Simulation summary

According to PET-OMat-S (machine-learned potential), HgS3Sn2 (100) (No. 139) (thickness t = 7.9 Å) has a specific surface energy of 0.1 J/m².
According to r2SCAN, BrHK2O (100) (No. 11) (thickness t = 19.0 Å) has a specific surface energy of 0.2 J/m².
According to WC, the (100) surface of HgTlCl (P4/nmm) (4.4 Å film) (remark: doubtful: it includes the strain energy of another functional's geometry) has a specific surface energy of 0.2 J/m².
At the r²SCAN-L level, BaBr2H4O2 (001) (No. 15) (thickness t = 15.2 Å) (remark: doubtful: it includes the strain energy of another functional's geometry) shows a specific surface energy of 0.2 J/m².
According to HSE12, the (100) surface of MgPt5Al2 (I4/mmm) (4.0 Å film) (remark: doubtful: it includes the strain energy of another functional's geometry) has a specific surface energy of 1.7 J/m².
At the MS-B86bl level, the (100) surface of YRhPO (P4/nmm) (3.9 Å film) (remark: doubtful: it includes the strain energy of another functional's geometry) shows a specific surface energy of 1.1 J/m².
At the PET-OMAD-S (machine-learned potential) level, MoTa3 (110) (No. 225) (thickness t = 4.6 Å) shows a specific surface energy of 2.6 J/m².
According to r2SCAN, Cu2LaSb2Sr (11-20) (No. 164) (thickness t = 4.4 Å) has a specific surface energy of 1.0 J/m².
According to r2SCAN, the (010) surface of Sr2InNbO6 (P21/c) (11.5 Å film) has a specific surface energy of 1.3 J/m².
According to r2SCAN, Ag3LaSb2 (10-10) (No. 164) (thickness t = 16.0 Å) has a specific surface energy of 0.8 J/m².
At the HSE06 level, ordered Mg0.25Cd0.75S0.75Se0.25 (11-20) (No. 156) (thickness t = 8.3 Å) shows a specific surface energy of 0.4 J/m².
According to EAM (force field), the (110) surface of MgPt8 (I4/mmm) (17.6 Å film) has a specific surface energy of 2.6 J/m².
According to r²SCAN+rVV10, the (100) surface of Co2PtNi3Al6 (P2/m) (6.1 Å film) (remark: doubtful: it includes the strain energy of another functional's geometry) has a specific surface energy of 2.2 J/m².
At the r²SCAN-L level, NiPtRhW (100) (No. 119) (thickness t = 9.5 Å) (remark: doubtful: it includes the strain energy of another functional's geometry) shows a specific surface energy of 2.7 J/m².
At the HSE06 level, FeIr2 (11-20) (No. 164) (thickness t = 6.7 Å) (remark: doubtful: it includes the strain energy of another functional's geometry) shows a specific surface energy of 2.7 J/m².
At the r²SCAN+SOC level, IrYZn (100) (No. 63) (thickness t = 6.2 Å) (remark: doubtful: it includes the strain energy of another functional's geometry) shows a specific surface energy of 1.5 J/m².
At the HSE06 level, AgCaGe2 (001) (No. 62) (thickness t = 11.1 Å) (remark: doubtful: it includes the strain energy of another functional's geometry) shows a specific surface energy of 0.4 J/m².
At the PBEsol level, CoRu4 (0001) (No. 166) (thickness t = 10.6 Å) shows a specific surface energy of 2.7 J/m².
According to r2SCAN, AsHf4Ir (101) (No. 124) (thickness t = 8.4 Å) has a specific surface energy of 1.9 J/m².
At the TM level, Mg5Y (101) (No. 123) (thickness t = 13.3 Å) (remark: doubtful: it includes the strain energy of another functional's geometry) shows a specific surface energy of 1.1 J/m².
At the HISS+SOC level, the (100) surface of perovskite SrHfS3 (Pnma) (7.0 Å film) (remark: doubtful: it includes the strain energy of another functional's geometry) shows a specific surface energy of 0.6 J/m².
At the HSE06 level, Ca3In3Sn2 (010) (No. 63) (thickness t = 11.6 Å) (remark: doubtful: it includes the strain energy of another functional's geometry) shows a specific surface energy of 0.4 J/m².
At the r2SCAN level, Ga2Rh2Sr (100) (No. 139) (thickness t = 4.3 Å) shows a specific surface energy of 1.4 J/m².
At the LDA level, Si6TiV2 (001) (No. 21) (thickness t = 6.4 Å) (remark: doubtful: it includes the strain energy of another functional's geometry) shows a specific surface energy of 2.5 J/m².
According to HISS, the (110) surface of YHf2Rh3 (P4/mmm) (9.1 Å film) (remark: doubtful: it includes the strain energy of another functional's geometry) has a specific surface energy of 1.6 J/m².
According to PET-OMat-S (machine-learned potential), CaCdPd (010) (No. 62) (thickness t = 8.6 Å) has a specific surface energy of 0.7 J/m².
According to rigid-ion Morse (force field), the (110) surface plane of Mg2GeO4 (magnesium orthogermanate) (No. 55) (thickness t = 8.9 Å) has a specific surface energy of 1.8 J/m².
At the r²SCAN+SOC level, HNSr (110) (No. 107) (thickness t = 13.2 Å) shows a specific surface energy of 0.3 J/m².
At the r²SCAN+SOC level, the (100) surface of TiAg4 (I4/m) (6.4 Å film) (remark: doubtful: it includes the strain energy of another functional's geometry) shows a specific surface energy of 1.6 J/m².
At the r²SCAN+D3(BJ)-ATM level, the (100) surface plane of Ag3AsS4 (silver thioarsenate) (No. 31) (thickness t = 11.6 Å) shows a specific surface energy of 0.4 J/m².
According to HSE06, the (110) surface plane of Si2C (disilicon carbide) (No. 10) (thickness t = 7.7 Å) (remark: doubtful: it includes the strain energy of another functional's geometry) has a specific surface energy of 1.7 J/m².
According to HISS, Mg3Se2Te (010) (No. 9) (thickness t = 6.5 Å) (remark: doubtful: it includes the strain energy of another functional's geometry) has a specific surface energy of 0.5 J/m².